Computed values

LaAg₃Au (I4mm) by r²SCAN => La 5d electron count per atom (filled states) 2.2, centre of gravity of the occupied La 5d states with respect to the Fermi energy -2.44 eV, La 4f electron count per atom (filled states) 0.2, centre of gravity of the occupied La 4f states with respect to the Fermi energy -2.45 eV, Ag 4d electron count per atom (filled states) 9.8, centre of gravity of the occupied Ag 4d states with respect to the Fermi energy -4.76 eV
LiPbYF₆ (P-31c) by r2SCAN with spin–orbit coupling => valence-band spin-splitting energy 0.00 meV, spin-splitting parameter α of the valence band 0.00 eV Å, spin splitting of the conduction band 0.00 meV, k-linear conduction-band spin-splitting coefficient 0.00 eV Å
calcium fluoroberyllate (I4₁/amd) by r2SCAN shifted to the HSE06 gap => threshold energy for direct absorption of 1 per micrometer 10.65 eV, computed blueshift of the absorption onset from the bandgap 0.29 eV, threshold energy for direct absorption of 10 per micrometer 11.17 eV, direct contribution to the absorption coefficient at 589 nm 0.00 per μm, limiting efficiency of a 0.5-micrometre-thick solar cell based on the direct absorption spectrum 0.0 %
calcium metatantalate (P-31m) by r²SCAN => ΔH_f -3.24 eV/atom
BaNiCo3O8 (R-3m) by r2SCAN+U shifted to the HSE06 gap => computed blueshift of the absorption onset from the bandgap 0.18 eV, threshold energy for direct absorption of 10 per micrometer 1.22 eV, direct contribution to the absorption coefficient at 589 nm 4.3 per μm, limiting efficiency of a 0.5-micrometre-thick solar cell based on the direct absorption spectrum 26.7 %
HoRhGe (Pnma) by r²SCAN => interband ε_2 at 3 eV 12, interband ε_2 at 5 eV 8.2
PtAgAu₂ (Cmmm) by r²SCAN => reflectivity (450 nm) 56 %, reflectivity (550 nm) 59 %, reflectivity (633 nm) 63 %, reflectivity (650 nm) 63 %
potassium yttrium polyphosphate (P2₁) by HSE06 => computed smallest valence-to-conduction band separation at the same k-point 7.47 eV, computed electronic band gap E_g with SOC included 7.44 eV
Na₂Mn(PO₄)F (P2₁/c) by r2SCAN+U => average Bader volume of Na 8.2 Å³, average Bader volume of Mn 10.4 Å³, average Bader volume of P 2.8 Å³, average Bader volume of O 16.4 Å³, average Bader volume of F 12.6 Å³
HfNi4Al3 (R-3m) by r²SCAN => unscreened plasma energy of the conduction electrons 4.74 eV, smallest principal Drude plasma energy ħω_p 4.63 eV, first (lowest) plasmon energy 17.06 eV, solar-weighted absorptance of an optically thick sample 44 %, daylight transmittance of a 10 nm film 31 %, bandwidth of hyperbolic dispersion 0.00 eV
PtAu2Sn4 (C2/m) by r²SCAN => Sn 5p electron count per atom (filled states) 2.5, centre of gravity of the occupied Sn 5p states with respect to the Fermi energy -3.33 eV
C5H4O3 (P21/c) by r2SCAN+rVV10 => nearest-neighbour H–O distance 1.01 Å, nearest-neighbour C–H distance 1.08 Å, nearest-neighbour C–O distance 1.24 Å, C–C nearest-neighbor distance 1.35 Å
CmV(PO4)2 (C2) by r2SCAN+U shifted to the HSE06 gap => static index of refraction (electronic only) 1.79, electronic dielectric constant 3.20, n(589 nm) 1.81, Δn(λ → ∞) 0.079, birefringence at 589 nm 0.090, Abbe's number 48
BaCaCuAl (R3m) by r2SCAN+rVV10 => bulk resistivity times mean free path along the axis where the product is largest 38.9 ×10⁻¹⁶ Ω m², spin polarisation of the current -7 %
YAu6Ga2 (C2/m) by r²SCAN => ΔH_f -0.36 eV/atom
Mg5PdGa4 (P4/mmm) by r²SCAN => interband ε_2 at 0.5 eV 152, interband ε_2 at 0.75 eV 87, interband ε_2 at 1 eV 42, interband ε_2 at 1.25 eV 19, interband ε_2 at 1.5 eV 12, interband ε_2 at 2 eV 5.8
pyrite-type Ir₃Te₈ (R-3) by r2SCAN+rVV10 => C15 -1.9 GPa
LaCu2Ga5 (Immm) by r²SCAN => g(E_F) 0.26 per eV per atom
La₄CuO₇ (C2/m) by r²SCAN => b-axis hole effective mass 0.26 m0, hole effective mass at 3 degrees from the crystallographic a direction 4.7 m0
Fe₃V₂P₆O₂₄Te (P1) by r2SCAN+U => O 2p electron count per atom (filled states) 5.0, occupied O 2p band centre relative to the VBM -4.95 eV, Te 5s electron count per atom (filled states) 1.7, occupied Te 5s band centre relative to the VBM -10.13 eV, Te 5p electron count per atom (filled states) 1.7, occupied Te 5p band centre relative to the VBM -7.56 eV
BaAg₂VSeS₃ (P1) by r²SCAN => average Bader volume of Ag 21.3 Å³, average Bader volume of Ba 26.9 Å³, average Bader volume of V 10.6 Å³, average Bader volume of Se 31.2 Å³, average Bader volume of S 27.9 Å³
Rh₂AuAl₈ (C2/m) by r²SCAN => interband ε_2 at 3 eV 22, interband ε_2 at 5 eV 9.4
Zr6ZnAs2 (P-62m) by r²SCAN => interband ε_2 at 3 eV 14, interband ε_2 at 5 eV 10
FeIrSb6 (C2/m) by r2SCAN+rVV10 => absolute local spin moment on Fe including SOC 1.49 Bohr magnetons